Relaxed structures from a DFT study of SiH3 adsorbed on Si-terminated HfSi(210) (axes b < c < a)

They can include metastable forms and reference structures, such as a clean host or a free molecule. Learned potentials proposed many of the starting structures, and made any amorphous part.

A slab (H3Hf24Si25), relaxed in rev-vdW-DF2 with the first 20 atoms held:
52
Lattice="11.48 0 0 -4.7718 9.3161 0 0 0 22.5" pbc="T T F"
Si 0.788 1.233 6
Si 4.815 4.577 6
Si -1.598 5.891 6
Si 2.429 9.235 6
Hf 9.566 1.217 6.156
Hf 3.223 2.393 6.156
Hf 7.18 5.875 6.156
Hf 0.837 7.051 6.156
Hf 6.514 2.595 6.669
Hf 0.172 3.771 6.669
Hf 4.129 7.253 6.669
Hf -2.214 8.428 6.669
Si 4.923 0.411 6.825
Si 8.95 3.754 6.825
Si 2.537 5.069 6.825
Si 6.564 8.412 6.825
Si 2.329 3.303 8.543
Si 7.395 4.618 8.543
Si -0.057 7.961 8.543
Si 5.009 9.276 8.543
Hf 2.304 9.287 8.744
Hf 0.73 1.113 8.766
Hf 4.686 4.615 8.762
Hf -1.65 5.776 8.757
Hf 4.032 1.34 9.243
Hf 1.639 5.99 9.22
Hf 6.796 7.138 9.245
Hf 9.174 2.491 9.251
Si 0.071 3.765 9.349
Si 6.452 2.532 9.39
Si 4.069 7.189 9.352
Si -2.316 8.424 9.354
Hf 2.24 3.346 11.182
Hf 7.352 4.567 11.184
Si 2.526 7.945 11.215
Hf -0.156 8.002 11.18
Hf 4.94 9.204 11.22
Si -0.154 2.094 11.377
Si 4.953 3.321 11.369
Si -2.544 6.75 11.352
Hf 1.586 0.1 11.635
Hf -0.782 4.778 11.618
Hf 4.359 5.911 11.639
Hf 6.803 1.22 11.739
Si 9.052 2.662 12.013
Si 3.984 1.201 12.058
Si 1.617 5.867 12.057
Si 6.64 7.233 12.063
H 7.073 0.72 13.731
Si 3.709 9.286 13.725
H 3.26 8.024 14.413
H 9.186 0.775 14.779

A slab (H3Hf24Si25), relaxed in rev-vdW-DF2 with the first 20 atoms held:
52
Lattice="11.48 0 0 -4.7718 9.3161 0 0 0 22.5" pbc="T T F"
Si 0.788 1.233 6
Si 4.815 4.577 6
Si -1.598 5.891 6
Si 2.429 9.235 6
Hf 9.566 1.217 6.156
Hf 3.223 2.393 6.156
Hf 7.18 5.875 6.156
Hf 0.837 7.051 6.156
Hf 6.514 2.595 6.669
Hf 0.172 3.771 6.669
Hf 4.129 7.253 6.669
Hf -2.214 8.428 6.669
Si 4.923 0.411 6.825
Si 8.95 3.754 6.825
Si 2.537 5.069 6.825
Si 6.564 8.412 6.825
Si 2.329 3.303 8.543
Si 7.395 4.618 8.543
Si -0.057 7.961 8.543
Si 5.009 9.276 8.543
Hf 2.298 9.285 8.747
Hf 0.734 1.105 8.767
Hf 4.682 4.628 8.75
Hf -1.645 5.767 8.761
Hf 4.025 1.34 9.241
Hf 1.642 5.991 9.237
Hf 6.794 7.141 9.25
Hf 9.168 2.476 9.272
Si 6.436 2.538 9.356
Si 0.07 3.751 9.354
Si 4.062 7.196 9.355
Si -2.308 8.419 9.351
Hf 2.245 3.345 11.183
Hf 7.33 4.574 11.179
Hf -0.139 8.008 11.181
Si -0.124 2.091 11.35
Si 4.942 3.324 11.333
Si -2.525 6.744 11.343
Si 2.557 7.985 11.292
Hf 4.984 9.174 11.25
Hf 1.608 0.092 11.632
Hf -0.743 4.793 11.623
Hf 4.37 5.904 11.613
Hf 6.737 1.245 11.658
Si 9.051 2.709 12.036
Si 3.991 1.194 12.066
Si 1.639 5.87 12.06
Si 6.677 7.19 12.061
H 4.825 8.937 13.314
Si 8.752 0.949 13.56
H 7.189 0.753 13.684
H 9.105 1.271 14.974

A slab (H3Hf24Si25), relaxed in rev-vdW-DF2 with the first 20 atoms held:
52
Lattice="11.48 0 0 -4.7718 9.3161 0 0 0 22.5" pbc="T T F"
Si 0.788 1.233 6
Si 4.815 4.577 6
Si -1.598 5.891 6
Si 2.429 9.235 6
Hf 9.566 1.217 6.156
Hf 3.223 2.393 6.156
Hf 7.18 5.875 6.156
Hf 0.837 7.051 6.156
Hf 6.514 2.595 6.669
Hf 0.172 3.771 6.669
Hf 4.129 7.253 6.669
Hf -2.214 8.428 6.669
Si 4.923 0.411 6.825
Si 8.95 3.754 6.825
Si 2.537 5.069 6.825
Si 6.564 8.412 6.825
Si 2.329 3.303 8.543
Si 7.395 4.618 8.543
Si -0.057 7.961 8.543
Si 5.009 9.276 8.543
Hf 0.736 1.101 8.76
Hf 4.685 4.614 8.761
Hf -1.65 5.766 8.763
Hf 2.302 9.272 8.751
Hf 4.027 1.335 9.243
Hf 9.18 2.484 9.236
Hf 1.641 5.994 9.24
Si 6.452 2.524 9.348
Si 0.078 3.758 9.345
Hf 6.796 7.162 9.261
Si 4.062 7.183 9.358
Si -2.301 8.416 9.358
Hf 2.236 3.332 11.184
Hf 7.392 4.488 11.182
Hf -0.14 7.991 11.183
Hf 4.975 9.179 11.24
Si -0.155 2.089 11.3
Si -2.494 6.724 11.333
Si 2.551 7.97 11.335
Si 4.953 3.315 11.353
Hf 6.739 1.241 11.622
Hf -0.796 4.731 11.628
Hf 4.308 5.878 11.623
Hf 1.591 0.096 11.679
Si 9.04 2.557 12.038
Si 6.667 7.043 12.002
Si 4.005 1.189 12.06
Si 1.593 5.845 12.068
H 9.785 0.106 13.316
Si 6.417 8.727 13.568
H 1.013 0.337 13.674
H 6.284 8.319 14.995

A slab (H3Hf24Si25), relaxed in rev-vdW-DF2 with the first 20 atoms held:
52
Lattice="11.48 0 0 -4.7718 9.3161 0 0 0 22.5" pbc="T T F"
Si 0.788 1.233 6
Si 4.815 4.577 6
Si -1.598 5.891 6
Si 2.429 9.235 6
Hf 9.566 1.217 6.156
Hf 3.223 2.393 6.156
Hf 7.18 5.875 6.156
Hf 0.837 7.051 6.156
Hf 6.514 2.595 6.669
Hf 0.172 3.771 6.669
Hf 4.129 7.253 6.669
Hf -2.214 8.428 6.669
Si 4.923 0.411 6.825
Si 8.95 3.754 6.825
Si 2.537 5.069 6.825
Si 6.564 8.412 6.825
Si 2.329 3.303 8.543
Si 7.395 4.618 8.543
Si -0.057 7.961 8.543
Si 5.009 9.276 8.543
Hf 2.299 9.268 8.749
Hf 0.735 1.112 8.755
Hf 4.681 4.612 8.751
Hf -1.65 5.764 8.758
Hf 4.035 1.342 9.246
Hf 9.188 2.483 9.234
Hf 1.638 5.992 9.242
Hf 6.785 7.144 9.242
Si -2.316 8.43 9.345
Si 6.457 2.523 9.353
Si 0.081 3.76 9.375
Si 4.061 7.181 9.355
Hf 2.249 3.342 11.186
Hf 7.392 4.532 11.233
Si -2.534 6.797 11.243
Hf -0.143 8.003 11.181
Hf 4.985 9.184 11.18
Si -0.147 2.091 11.35
Si 2.565 7.975 11.342
Si 4.955 3.326 11.361
Hf 1.58 0.098 11.63
Hf 6.734 1.239 11.618
Hf 4.358 5.903 11.628
Hf -0.832 4.764 11.702
Si 9.041 2.476 12.008
Si 6.645 7.239 12.038
Si 3.985 1.195 12.058
Si 1.606 5.851 12.061
H -1.255 4.922 13.705
Si 8.635 5.098 13.701
H -2.913 6.43 14.391
H 8.303 4.081 14.757

A slab (H3Hf24Si25), relaxed in rev-vdW-DF2 with the first 20 atoms held:
52
Lattice="11.48 0 0 -4.7718 9.3161 0 0 0 22.5" pbc="T T F"
Si 0.788 1.233 6
Si 4.815 4.577 6
Si -1.598 5.891 6
Si 2.429 9.235 6
Hf 9.566 1.217 6.156
Hf 3.223 2.393 6.156
Hf 7.18 5.875 6.156
Hf 0.837 7.051 6.156
Hf 6.514 2.595 6.669
Hf 0.172 3.771 6.669
Hf 4.129 7.253 6.669
Hf -2.214 8.428 6.669
Si 4.923 0.411 6.825
Si 8.95 3.754 6.825
Si 2.537 5.069 6.825
Si 6.564 8.412 6.825
Si 2.329 3.303 8.543
Si 7.395 4.618 8.543
Si -0.057 7.961 8.543
Si 5.009 9.276 8.543
Hf 0.738 1.107 8.767
Hf 4.683 4.612 8.758
Hf -1.646 5.767 8.758
Hf 2.292 9.273 8.752
Hf 9.173 2.486 9.249
Hf 1.64 5.998 9.228
Hf 4.044 1.33 9.254
Si 0.076 3.757 9.345
Hf 6.787 7.146 9.251
Si 4.062 7.186 9.348
Si 6.452 2.533 9.362
Si -2.312 8.414 9.355
Hf 2.218 3.373 11.176
Hf 7.367 4.534 11.19
Hf -0.159 7.985 11.233
Hf 4.977 9.184 11.19
Si 4.961 3.36 11.331
Si -2.554 6.73 11.335
Si 2.57 7.964 11.293
Si -0.154 2.081 11.353
Hf 1.542 0.06 11.632
Hf -0.797 4.742 11.625
Hf 4.343 5.906 11.622
Hf 6.749 1.232 11.674
Si 3.868 1.293 12
Si 1.615 5.839 12.035
Si 9.044 2.555 12.063
Si 6.638 7.194 12.075
H 0.052 7.877 13.305
Si 5.089 0.105 13.561
H 6.599 0.635 13.67
H 4.683 0.226 14.991
